{"compound": "CuInS2(101)/CuGaSe2(101) interface, fit 2", "method": "r²SCAN+rVV10", "reversible work per unit area to separate the interface into two free surfaces [J m⁻²]": 1.39, "shortest interatomic distance across the interface [angstrom]": 2.26, "potential energy step across the interfacial dipole layer [eV]": 0.22}
{"compound": "Pmn21 Cu2MgSiS4(010) on Pmn21 Cu2HgSiS4(010)", "method": "r²SCAN+rVV10", "work per unit area to separate the interface into two free surfaces [J m⁻²]": 0.77, "shortest interatomic distance across the interface [angstrom]": 2.30, "dipole potential step across the interface [eV]": 0.00}
{"compound": "Cmcm VB(010) on Pnma LaYO3(001)", "method": "r²SCAN+rVV10", "remark": "this method failed a lab check: work of separation", "work per unit area to separate the interface into two free surfaces [J m⁻²]": 2.40}
{"compound": "Fe(110)/Li2O(111)", "method": "r²SCAN+rVV10", "remark": "this method failed a lab check: a work of adhesion's change between two substrates", "reversible work per unit area to separate the interface into two free surfaces [J m⁻²]": 0.85, "work of adhesion (limited to the metal's work of cohesion) [J m⁻²]": 0.85, "θc [°]": 135}
{"compound": "Pd(111)/baddeleyite-structured HfO2(111)", "method": "r²SCAN+rVV10", "remark": "this method failed a lab check: a work of adhesion's change between two substrates", "reversible work per unit area to separate the interface into two free surfaces [J m⁻²]": 1.28, "work of adhesion (limited to the metal's work of cohesion) [J m⁻²]": 1.28, "θc [°]": 109}
{"compound": "YB2(10-11)/TiNb3O6(11-20) interface", "method": "r²SCAN+rVV10", "remark": "this method failed a lab check: work of separation", "work per unit area to separate the interface into two free surfaces [J m⁻²]": 1.52}
{"compound": "Au(001)/polar orthorhombic hafnia-structured ZrO2(100)", "method": "r²SCAN+rVV10", "remark": "this method failed a lab check: a work of adhesion's change between two substrates", "reversible work per unit area to separate the interface into two free surfaces [J m⁻²]": 0.66, "work of adhesion (limited to the metal's work of cohesion) [J m⁻²]": 0.66, "θc [°]": 122}
{"compound": "Y2GeO5(20-1)/Si(110) interface", "method": "r²SCAN+rVV10", "work per unit area to separate the interface into two free surfaces [J m⁻²]": 1.50, "shortest interatomic distance across the interface [angstrom]": 1.68, "dipole potential step across the interface [eV]": -1.95}
{"compound": "GeSb2Te4(0001)/SiC(110) [F-43m] interface", "method": "r²SCAN+rVV10", "work per unit area to separate the interface into two free surfaces [J m⁻²]": 0.76, "shortest interatomic distance across the interface [angstrom]": 2.20, "dipole potential step across the interface [eV]": -0.61}
{"compound": "Nb2C(100)/Zr3AlN(001) interface", "method": "r²SCAN+rVV10", "work per unit area to separate the interface into two free surfaces [J m⁻²]": 3.65, "shortest interatomic distance across the interface [angstrom]": 2.05, "Φ(Nb2C) − Φ(Zr3AlN) [eV]": -0.39}
{"compound": "LaAsTe(100)/NdBO3(100) interface", "method": "r²SCAN+rVV10", "work per unit area to separate the interface into two free surfaces [J m⁻²]": 0.91, "shortest interatomic distance across the interface [angstrom]": 2.34, "dipole potential step across the interface [eV]": 0.22}
{"compound": "P21/c As2Se3(010) on F-43m InP(110)", "method": "r²SCAN+rVV10", "work per unit area to separate the interface into two free surfaces [J m⁻²]": 0.43, "shortest interatomic distance across the interface [angstrom]": 2.93, "dipole potential step across the interface [eV]": -0.34}
{"compound": "MgTe2O5(010)/LaBr3(10-11) interface", "method": "r²SCAN+rVV10", "work per unit area to separate the interface into two free surfaces [J m⁻²]": 0.47, "shortest interatomic distance across the interface [angstrom]": 2.35, "dipole potential step across the interface [eV]": -0.57}
{"compound": "Ag2BaSnSe4(001)/ScAlN2(110) [wurtzite (10-10)] interface", "method": "r²SCAN+rVV10", "work per unit area to separate the interface into two free surfaces [J m⁻²]": 0.82, "shortest interatomic distance across the interface [angstrom]": 2.14, "dipole potential step across the interface [eV]": 1.21}
{"compound": "NbP(101)/V2AlC(0001) interface", "method": "r²SCAN+rVV10", "work per unit area to separate the interface into two free surfaces [J m⁻²]": 4.65, "shortest interatomic distance across the interface [angstrom]": 2.13, "Φ(NbP) − Φ(V2AlC) [eV]": 0.66}
{"compound": "Cmcm LaRh(010) on R-3m SrCN2(01-12)", "method": "r²SCAN+rVV10", "remark": "this method failed a lab check: work of separation", "work per unit area to separate the interface into two free surfaces [J m⁻²]": 0.86}
{"compound": "BiGaO3(100)/Cs2PtCl6(100) interface", "method": "r²SCAN+rVV10", "work per unit area to separate the interface into two free surfaces [J m⁻²]": 0.22, "shortest interatomic distance across the interface [angstrom]": 2.89, "dipole potential step across the interface [eV]": -0.03}
{"compound": "Sc5Si3(0001)/Zr5Ge3(0001) interface", "method": "r²SCAN+rVV10", "work per unit area to separate the interface into two free surfaces [J m⁻²]": 3.77, "shortest interatomic distance across the interface [angstrom]": 2.84, "Φ(Sc5Si3) − Φ(Zr5Ge3) [eV]": 1.28}
{"compound": "W5Si3(101)/Os(0001) interface", "method": "r²SCAN+rVV10", "work per unit area to separate the interface into two free surfaces [J m⁻²]": 5.41, "shortest interatomic distance across the interface [angstrom]": 2.46, "Φ(W5Si3) − Φ(Os) [eV]": -0.67}
{"compound": "P4/mmm K2PtCl4(111) on P4/nmm BiOBr(001)", "method": "r²SCAN+rVV10", "work per unit area to separate the interface into two free surfaces [J m⁻²]": 0.16, "shortest interatomic distance across the interface [angstrom]": 3.30, "dipole potential step across the interface [eV]": 0.08}
{"compound": "Cd2GeAs4(100)/SrSiO3(10-1) interface", "method": "r²SCAN+rVV10", "work per unit area to separate the interface into two free surfaces [J m⁻²]": 0.68, "shortest interatomic distance across the interface [angstrom]": 1.88, "dipole potential step across the interface [eV]": 1.04}
{"compound": "PbTe(111)/MoSe2(0001) interface", "method": "r²SCAN+rVV10", "work per unit area to separate the interface into two free surfaces [J m⁻²]": 0.30, "shortest interatomic distance across the interface [angstrom]": 3.30, "dipole potential step across the interface [eV]": -0.43}
{"compound": "WN(10-12)/Cu(100) interface", "method": "r²SCAN+rVV10", "work per unit area to separate the interface into two free surfaces [J m⁻²]": 4.11, "shortest interatomic distance across the interface [angstrom]": 2.50, "Φ(WN) − Φ(Cu) [eV]": -0.18}
{"compound": "CaTe(100)/TlErS2(0001) interface", "method": "r²SCAN+rVV10", "work per unit area to separate the interface into two free surfaces [J m⁻²]": 0.19, "shortest interatomic distance across the interface [angstrom]": 3.45, "dipole potential step across the interface [eV]": 0.00}